Computed values

r²SCAN+rVV10 predicts that PtSbSe4 [C2/m] has a mean Bader basin volume (Pt) of 17.7 Å³, a mean Bader basin volume (Sb) of 19.7 Å³ and a mean Bader basin volume (Se) of 26.6 Å³.
r²SCAN+rVV10 predicts that Bi<sub>5</sub>CaIn<sub>2</sub> [I4/mmm] has a mean Bader basin volume (Ca) of 15.1 Å³, a mean Bader basin volume (In) of 26.3 Å³ and a mean Bader basin volume (Bi) of 33.7 Å³.
r2SCAN meta-GGA predicts that Nb3VC2P2 [P3m1] has a mean Bader basin volume (Nb) of 11.9 Å³, a mean Bader basin volume (V) of 8.7 Å³, a mean Bader basin volume (C) of 11.6 Å³ and a mean Bader basin volume (P) of 18.2 Å³.
r2SCAN meta-GGA predicts that CuIr<sub>2</sub>Mg<sub>3</sub> [Cmmm] has a mean Bader basin volume (Mg) of 5.0 Å³, a mean Bader basin volume (Ir) of 27.4 Å³ and a mean Bader basin volume (Cu) of 18.8 Å³.
r²SCAN+rVV10 gives Cl<sub>8</sub>K<sub>5</sub>Na<sub>3</sub> [R-3m] a mean Bader basin volume (K) of 20.5 Å³, a mean Bader basin volume (Na) of 9.8 Å³ and a mean Bader basin volume (Cl) of 37.4 Å³.
r²SCAN+rVV10 predicts that Br<sub>5</sub>CeSc [P2<sub>1</sub>/m] has a mean Bader basin volume (Ce) of 21.2 Å³, a mean Bader basin volume (Sc) of 12.0 Å³ and a mean Bader basin volume (Br) of 33.1 Å³.
r2SCAN meta-GGA predicts that FeIrNbZn [F-43m] has a mean Bader basin volume (Nb) of 12.9 Å³, a mean Bader basin volume (Fe) of 12.4 Å³, a mean Bader basin volume (Ir) of 20.6 Å³ and a mean Bader basin volume (Zn) of 11.6 Å³.
r2SCAN meta-GGA gives Co<sub>4</sub>Sc<sub>5</sub>Zn [P4/mmm] a mean Bader basin volume (Sc) of 11.1 Å³, a mean Bader basin volume (Co) of 20.8 Å³ and a mean Bader basin volume (Zn) of 23.0 Å³.
r²SCAN+rVV10 predicts that C<sub>10</sub>H<sub>6</sub>N<sub>8</sub> [P2<sub>1</sub>/c] has a mean Bader basin volume (C) of 8.3 Å³, a mean Bader basin volume (H) of 5.6 Å³ and a mean Bader basin volume (N) of 14.7 Å³.
r2SCAN meta-GGA predicts that Cu<sub>3</sub>O<sub>5</sub>Sr<sub>2</sub> [Cmmm] has a mean Bader basin volume (Sr) of 15.6 Å³, a mean Bader basin volume (Cu) of 12.1 Å³ and a mean Bader basin volume (O) of 12.8 Å³.
r2SCAN meta-GGA predicts that Ga<sub>6</sub>HfTi<sub>5</sub> [Immm] has a mean Bader basin volume (Hf) of 15.8 Å³, a mean Bader basin volume (Ti) of 12.0 Å³ and a mean Bader basin volume (Ga) of 19.1 Å³.
r2SCAN meta-GGA predicts that Au<sub>6</sub>K<sub>8</sub>O [R-3] has a mean Bader basin volume (K) of 22.7 Å³, a mean Bader basin volume (Au) of 48.2 Å³ and a mean Bader basin volume (O) of 21.5 Å³.
r2SCAN meta-GGA gives In<sub>7</sub>Sb [Fm-3m] a mean Bader basin volume (In) of 26.0 Å³ and a mean Bader basin volume (Sb) of 31.8 Å³.
r2SCAN meta-GGA predicts that As<sub>2</sub>CoTi<sub>3</sub>Zr<sub>3</sub> [P-62m] has a mean Bader basin volume (Zr) of 16.2 Å³, a mean Bader basin volume (Ti) of 12.5 Å³, a mean Bader basin volume (Co) of 21.9 Å³ and a mean Bader basin volume (As) of 24.2 Å³.
r²SCAN+rVV10 predicts that CuGdSeSrTe<sub>2</sub> [Cmcm] has a mean Bader basin volume (Sr) of 19.9 Å³, a mean Bader basin volume (Gd) of 17.6 Å³, a mean Bader basin volume (Cu) of 15.7 Å³, a mean Bader basin volume (Te) of 40.4 Å³ and a mean Bader basin volume (Se) of 30.9 Å³.
r2SCAN meta-GGA predicts that Li<sub>2</sub>S<sub>6</sub>UZr<sub>2</sub> [C2/m] has a mean Bader basin volume (Li) of 3.8 Å³, a mean Bader basin volume (U) of 19.8 Å³, a mean Bader basin volume (Zr) of 13.1 Å³ and a mean Bader basin volume (S) of 29.0 Å³.
r²SCAN+rVV10 gives C6H4N4S3 [P21/c] a mean Bader basin volume (C) of 9.0 Å³, a mean Bader basin volume (H) of 5.2 Å³, a mean Bader basin volume (N) of 18.2 Å³ and a mean Bader basin volume (S) of 24.5 Å³.
r2SCAN meta-GGA predicts that Ba3AlSi2 [P21/c] has a mean Bader basin volume (Ba) of 32.8 Å³, a mean Bader basin volume (Al) of 18.2 Å³ and a mean Bader basin volume (Si) of 49.0 Å³.
r2SCAN meta-GGA gives AsPdRh [F-43m] a mean Bader basin volume (Rh) of 17.1 Å³, a mean Bader basin volume (Pd) of 16.7 Å³ and a mean Bader basin volume (As) of 14.2 Å³.
r2SCAN meta-GGA gives CeCs<sub>2</sub>O<sub>4</sub>Zn [I-4] a mean Bader basin volume (Cs) of 33.5 Å³, a mean Bader basin volume (Ce) of 19.3 Å³, a mean Bader basin volume (Zn) of 11.6 Å³ and a mean Bader basin volume (O) of 17.8 Å³.
r2SCAN meta-GGA predicts that Ag<sub>2</sub>In<sub>2</sub>S<sub>6</sub>Si [Cc] has a mean Bader basin volume (Ag) of 21.6 Å³, a mean Bader basin volume (In) of 18.1 Å³, a mean Bader basin volume (Si) of 5.4 Å³ and a mean Bader basin volume (S) of 28.3 Å³.
r2SCAN meta-GGA predicts that Zr(C<sub>2</sub>O<sub>4</sub>)(OH)<sub>2</sub> [C2/c] has a mean Bader basin volume (Zr) of 9.7 Å³, a mean Bader basin volume (H) of 1.8 Å³, a mean Bader basin volume (C) of 5.0 Å³ and a mean Bader basin volume (O) of 14.8 Å³.
r²SCAN+U predicts that Cl<sub>6</sub>CsSrU [P-31c] has a mean Bader basin volume (Cs) of 40.6 Å³, a mean Bader basin volume (Sr) of 19.2 Å³, a mean Bader basin volume (U) of 22.0 Å³ and a mean Bader basin volume (Cl) of 37.7 Å³.
r2SCAN meta-GGA predicts that barium tellurate [P2<sub>1</sub>/c] has a mean Bader basin volume (Ba) of 26.1 Å³, a mean Bader basin volume (Te) of 9.0 Å³ and a mean Bader basin volume (O) of 16.6 Å³.
r2SCAN meta-GGA gives B<sub>2</sub>CaPdPt<sub>6</sub>Sr<sub>2</sub> [R-3m] a mean Bader basin volume (Sr) of 17.4 Å³, a mean Bader basin volume (Ca) of 12.3 Å³, a mean Bader basin volume (Pd) of 20.8 Å³, a mean Bader basin volume (Pt) of 20.9 Å³ and a mean Bader basin volume (B) of 6.3 Å³.
r²SCAN+U+rVV10 predicts that Cl<sub>6</sub>RuTi [P31m] has a mean Bader basin volume (Ti) of 8.3 Å³, a mean Bader basin volume (Ru) of 13.6 Å³ and a mean Bader basin volume (Cl) of 27.3 Å³.
r2SCAN meta-GGA gives Ir3Ge7-type trimolybdenum heptaantimonide a mean Bader basin volume (Mo) of 16.7 Å³ and a mean Bader basin volume (Sb) of 24.7 Å³.
r2SCAN meta-GGA predicts that Rb2TaPo3O12 [R-3m] has a mean Bader basin volume (Rb) of 30.7 Å³, a mean Bader basin volume (Ta) of 9.0 Å³, a mean Bader basin volume (Po) of 12.3 Å³ and a mean Bader basin volume (O) of 16.5 Å³.
r2SCAN meta-GGA gives Hf<sub>4</sub>ScSe<sub>8</sub> [R-3m] a mean Bader basin volume (Sc) of 11.1 Å³, a mean Bader basin volume (Hf) of 13.6 Å³ and a mean Bader basin volume (Se) of 30.3 Å³.
r2SCAN meta-GGA predicts that CsSF5 [P21/m] has a mean Bader basin volume (Cs) of 36.2 Å³, a mean Bader basin volume (S) of 10.9 Å³ and a mean Bader basin volume (F) of 15.6 Å³.
r²SCAN+rVV10 predicts that AsBeCs [C2/m] has a mean Bader basin volume (Cs) of 37.5 Å³, a mean Bader basin volume (Be) of 3.2 Å³ and a mean Bader basin volume (As) of 44.8 Å³.
r2SCAN meta-GGA gives Ga<sub>2</sub>Pd<sub>7</sub>Sr<sub>3</sub> [R-3m] a mean Bader basin volume (Sr) of 18.4 Å³, a mean Bader basin volume (Pd) of 21.6 Å³ and a mean Bader basin volume (Ga) of 13.8 Å³.